Simulation summary

Calculations on fluorite-type AuAl2 (-0.5% (111) biaxial strain) with DFT-r2SCAN yield a mean density of states in a window of roughly ±0.2 eV centred on EF of 0.293 states/eV per atom, a Fermi velocity averaged over the Fermi surface of 11.20 10⁵ m/s, a strain energy of 0.480 meV/atom and a mean in-plane stress σ∥ (positive = tensile) of -0.921 GPa.
With revTPSS, we obtain for D022 NbAl3 (No. 139) a mean density of states in a window of roughly ±0.2 eV centred on EF of 0.162 states/eV per atom and a Fermi velocity averaged over the Fermi surface of 2.914 10⁵ m/s.
Calculations on Pd3In (Pm-3m) (-1% uniaxial strain along [001]) with DFT (LDA) yield a mean density of states in a window of roughly ±0.2 eV centred on EF of 0.806 states/eV per atom, a Fermi velocity averaged over the Fermi surface of 3.611 10⁵ m/s, a strain energy of 0.287 meV/atom and a σ_uniaxial (tensile > 0) of -0.612 GPa.
Calculations on YIn2S3 (No. 164) (constrained to the YSc2S3 lattice) with WC yield a mean density of states in a window of roughly ±0.2 eV centred on EF of 0.518 states/eV per atom.
With optB88-vdW, we obtain for CaZn3Al (No. 107) a mean density of states in a window of roughly ±0.2 eV centred on EF of 0.422 states/eV per atom.
Calculations on Hf2ZrCN2 (No. 156) with DFT-r2SCAN yield a mean density of states in a window of roughly ±0.2 eV centred on EF of 0.259 states/eV per atom.
Calculations on Y3Rh2Ag (P4/mmm) (+1.5% biaxial strain in the (001) plane) with DFT-r2SCAN (remark: doubtful) yield a mean density of states in a window of roughly ±0.2 eV centred on EF of 0.695 states/eV per atom and a strain energy of 3.162 meV/atom.
Calculations on Ti4C2GeCd (P-6m2) with DFT-PBEsol yield a mean density of states in a window of roughly ±0.2 eV centred on EF of 0.441 states/eV per atom, a G_VRH of 91.84 GPa, a Hill-averaged Young's modulus of 227.5 GPa, a C11 of 294.7 GPa, a C12 of 84.85 GPa and a C13 of 70.85 GPa.